crystal & space group & case & theory & result \\
\hline
Pt3CoFe2 & No. 65 & under 10 GPa pressure & DFT (PBEsol) & calculated energy gap 0.00 eV \\
IrCa2O4 & No. 139 & - & r2SCAN meta-GGA & elastic constant C13 77.96 GPa; elastic constant C33 310.3 GPa; elastic constant C44 61.14 GPa; Voigt-Reuss-Hill Poisson ratio ν_VRH 0.346; longitudinal sound speed in the polycrystalline material 6.188 km s⁻¹; isotropic aggregate VS 3.002 km s⁻¹ \\